{"formula": "ScAlN2", "sg": "C2/m", "xc": "PBEsol", "mean distance from the Al site to its 6 nearest neighbours [Å]": 2.121}
{"formula": "Al2GeSiO7", "sg": "Cm", "xc": "PBE", "mean distance from the Al site to its 6 nearest neighbours [Å]": 2.067}
{"formula": "monoclinic Al₅InN₆", "sg": "P2/m, #10", "xc": "PBEsol", "mean distance from the Al site to its 6 nearest neighbours [Å]": 2.063}
{"formula": "monoclinic ordered Sc₀.₆Al₀.₄N", "sg": "C2/m, #12", "xc": "PBEsol", "mean distance from the Al site to its 6 nearest neighbours [Å]": 2.111}
{"formula": "monoclinic ZrAl₅C₆", "sg": "C2/m, #12", "xc": "r²SCAN", "mean distance from the Al site to its 6 nearest neighbours [Å]": 2.166}
{"formula": "monoclinic HfZr₄AlN₆", "sg": "Pm, #6", "xc": "PBEsol", "mean distance from the Al site to its 6 nearest neighbours [Å]": 2.121}
{"formula": "monoclinic AlLuTa₂O₈", "sg": "P2, #3", "xc": "PBE", "mean distance from the Al site to its 6 nearest neighbours [Å]": 1.982}
{"formula": "monoclinic CuAlCl₂Br₂", "sg": "Cm, #8", "xc": "PBE+D3(BJ)", "mean distance from the Al site to its 6 nearest neighbours [Å]": 2.442}